Computed values

Crystal; Symmetry; System; Theory; Remark; Result
Nb; #229; unsupported Ø 1.54 nm nanowire with [110] axial orientation, made, periodic cell containing 48 atoms; RPBE on rescaled r²SCAN geometries; "functionals differ widely on its moments; its moments gain little, and may vanish with more k-points"; maximum atomic magnetic moment 0.00 μB
intermetallic Al3Ti; #139; unsupported Ø 0.86 nm nanowire with [110] axial orientation, made, D0₂₂ phase, 20 atoms per 1D unit cell, Al15Ti5; r2SCAN; "magnetic here, unlike the bulk, perhaps spuriously; a lower magnetic state may have been missed"; "maximum atomic magnetic moment 1.60 μB; lowest site magnetic moment (largest moment taken as positive) -1.22 μB; summed site magnetic moments Σm_i per 20-atom cell 1.46 μB"